Computed values

1. C15 HfZn2 in Fd-3m: DFT-LDA D(E) averaged from about 0.4 eV below to about 0.4 eV above E$_F$ 0.941 states/eV per atom
2. α-germanium(II) telluride(11-20) surface, slab thickness = 6.2 Å: RPBE EA 3.97 eV [measured: GeTe (R3m): electron affinity 4.2 eV (2e+20 carriers per cm³, from Al-Al2O3-GeTe junction, tunnelling)]
3. TaW(100) surface in #65, slab thickness = 9.6 Å: DFT (PBE) vacuum work function 3.96 eV
4. NiAg in P-6m2, (11-20) surface, 9.6 Å film: revPBE (remark: doubtful: it includes the strain energy of another functional's geometry) surface energy γ 0.79 J m⁻²
5. MnCrGe$_2$(110) surface in #225, slab thickness = 8.2 Å: DFT (PBE) vacuum work function 4.59 eV
6. diamond-cubic Ge in Fd-3m, (111) surface, 6.7 Å film, hydrogen-capped: HSE03 valence band maximum below the vacuum level 4.92 eV
7. SrF$_2$ (strontium difluoride), (111)-cut slab, ~10 Å thick, outermost F replaced by Cl: hybrid DFT (HSE06) calculated smallest direct gap 6.791 eV
8. NbSSe, Bi substituting for Nb in a sheet, 8.33% Bi: DFT (PBEsol) geometric thickness (center to center of the outermost atoms) 3.365 Å, average of the 6 shortest interatomic distances from the doping site 2.796 Å, per-atom area change ΔA/A$_0$ 2.716 %